Relaxed structures from a DFT study of these cases:
- interstitial Zr in CoSi2 (Fm-3m)
- off-center Zr on Co's site in CoSi2 (Fm-3m)
- Zr on Si's site in CoSi2 (Fm-3m)
- Zr on Si's site near Si on Co's site in CoSi2 (Fm-3m)

They can include metastable forms and reference structures, such as a clean host or a free molecule. Learned potentials proposed many of the starting structures, and made any amorphous part.

A periodic cell (Co63Si128Zr), relaxed in r2SCAN:
192
Lattice="0 10.632 10.632 10.632 0 10.632 10.632 10.632 0" pbc="T T T"
Co 5.323 5.323 -0.002
Si 4.007 4.007 1.344
Si 6.639 6.639 1.335
Zr 1.382 1.382 1.382
Si 9.173 9.173 1.437
Co 5.337 2.672 2.672
Co 2.672 5.337 2.672
Co 7.974 5.312 2.66
Co 5.312 7.974 2.66
Co 10.622 7.967 2.659
Co 7.967 10.622 2.659
Si 4.007 1.344 4.007
Si 1.344 4.007 4.007
Si 3.993 3.993 3.993
Si 6.653 3.996 3.996
Si 6.645 6.645 3.983
Si 9.298 6.637 3.996
Si 3.996 6.653 3.996
Si 6.637 9.298 3.996
Si 9.299 9.299 4.021
Si 11.953 9.291 4.025
Si 9.291 11.953 4.025
Si 11.955 11.955 4.106
Co 5.323 -0.002 5.323
Co 2.672 2.672 5.337
Co 7.974 2.66 5.312
Co -0.002 5.323 5.323
Co 5.321 5.321 5.321
Co 2.66 7.974 5.312
Co 7.968 7.968 5.32
Co 13.288 7.96 5.327
Co 10.615 10.615 5.349
Co 7.96 13.288 5.327
Si 6.639 1.335 6.639
Si 6.645 3.983 6.645
Si 9.298 3.996 6.637
Si 1.335 6.639 6.639
Si 3.983 6.645 6.645
Si 6.644 6.644 6.644
Si 9.305 6.643 6.643
Si 11.949 6.645 6.645
Si 3.996 9.298 6.637
Si 6.643 9.305 6.643
Si 6.645 11.949 6.645
Si 3.996 3.996 6.653
Si 9.29 9.29 6.66
Si 11.963 9.294 6.66
Si 14.614 9.304 6.651
Si 9.294 11.963 6.66
Si 11.962 11.962 6.663
Si 14.623 11.959 6.655
Si 9.304 14.614 6.651
Si 11.959 14.623 6.655
Co 5.312 2.66 7.974
Co 10.622 2.659 7.967
Co 2.66 5.312 7.974
Co 7.968 5.32 7.968
Co 13.288 5.327 7.96
Co 5.32 7.968 7.968
Co 10.629 7.975 7.975
Co 15.937 7.97 7.97
Co 2.659 10.622 7.967
Co 7.975 10.629 7.975
Co 13.288 10.632 7.975
Co 5.327 13.288 7.96
Co 10.632 13.288 7.975
Co 7.97 15.937 7.97
Si 9.173 1.437 9.173
Si 1.437 9.173 9.173
Si 6.637 3.996 9.298
Si 9.299 4.021 9.299
Si 11.953 4.025 9.291
Si 3.996 6.637 9.298
Si 6.643 6.643 9.305
Si 9.29 6.66 9.29
Si 11.963 6.66 9.294
Si 14.614 6.651 9.304
Si 4.021 9.299 9.299
Si 6.66 9.29 9.29
Si 9.305 9.305 9.305
Si 11.958 9.303 9.303
Si 14.608 9.302 9.302
Si 17.239 9.298 9.298
Si 4.025 11.953 9.291
Si 6.66 11.963 9.294
Si 9.303 11.958 9.303
Si 11.959 11.959 9.307
Si 14.611 11.963 9.303
Si 17.241 11.96 9.296
Si 6.651 14.614 9.304
Si 9.302 14.608 9.302
Si 11.963 14.611 9.303
Si 14.615 14.615 9.303
Si 9.298 17.239 9.298
Si 11.96 17.241 9.296
Co 7.967 2.659 10.622
Co 10.615 5.349 10.615
Co 2.659 7.967 10.622
Co 7.975 7.975 10.629
Co 13.288 7.975 10.632
Co 5.349 10.615 10.615
Co 10.634 10.634 10.634
Co 15.944 10.629 10.629
Co 7.975 13.288 10.632
Co 13.287 13.287 10.632
Co 10.629 15.944 10.629
Co 15.944 15.944 10.631
Si 6.645 6.645 11.949
Si 9.291 4.025 11.953
Si 11.955 4.106 11.955
Si 9.294 6.66 11.963
Si 11.962 6.663 11.962
Si 14.623 6.655 11.959
Si 4.025 9.291 11.953
Si 6.66 9.294 11.963
Si 9.303 9.303 11.958
Si 11.959 9.307 11.959
Si 14.611 9.303 11.963
Si 17.241 9.296 11.96
Si 4.106 11.955 11.955
Si 6.663 11.962 11.962
Si 9.307 11.959 11.959
Si 11.961 11.961 11.961
Si 14.611 11.96 11.96
Si 17.246 11.958 11.958
Si 19.818 12.045 12.045
Si 6.655 14.623 11.959
Si 9.303 14.611 11.963
Si 11.96 14.611 11.96
Si 14.615 14.615 11.96
Si 17.267 14.624 11.958
Si 9.296 17.241 11.96
Si 11.958 17.246 11.958
Si 14.624 17.267 11.958
Si 12.045 19.818 12.045
Co 7.96 5.327 13.288
Co 5.327 7.96 13.288
Co 10.632 7.975 13.288
Co 7.975 10.632 13.288
Co 13.287 10.632 13.287
Co 10.632 13.287 13.287
Co 15.946 13.288 13.288
Co 13.288 15.946 13.288
Co 21.208 13.361 13.361
Co 13.361 21.208 13.361
Si 9.304 6.651 14.614
Si 11.959 6.655 14.623
Si 6.651 9.304 14.614
Si 9.302 9.302 14.608
Si 11.963 9.303 14.611
Si 14.615 9.303 14.615
Si 6.655 11.959 14.623
Si 9.303 11.963 14.611
Si 11.96 11.96 14.611
Si 14.615 11.96 14.615
Si 17.267 11.958 14.624
Si 9.303 14.615 14.615
Si 11.96 14.615 14.615
Si 14.616 14.616 14.616
Si 17.268 14.616 14.616
Si 11.958 17.267 14.624
Si 14.616 17.268 14.616
Si 17.272 17.272 14.623
Si 19.88 14.671 14.671
Si 14.671 19.88 14.671
Co 7.97 7.97 15.937
Co 10.629 10.629 15.944
Co 15.944 10.631 15.944
Co 13.288 13.288 15.946
Co 10.631 15.944 15.944
Co 15.947 15.947 15.947
Si 9.298 9.298 17.239
Si 11.96 9.296 17.241
Si 9.296 11.96 17.241
Si 11.958 11.958 17.246
Si 14.624 11.958 17.267
Si 11.958 14.624 17.267
Si 14.616 14.616 17.268
Si 17.272 14.623 17.272
Si 14.623 17.272 17.272
Si 17.279 17.279 17.279
Si 19.92 17.269 17.269
Si 17.269 19.92 17.269
Co 21.253 18.593 18.593
Co 18.593 21.253 18.593
Si 12.045 12.045 19.818
Si 19.819 19.819 19.819
Si 14.671 14.671 19.88
Si 17.269 17.269 19.92
Co 13.361 13.361 21.208
Si 21.189 21.189 21.189
Co 18.593 18.593 21.253
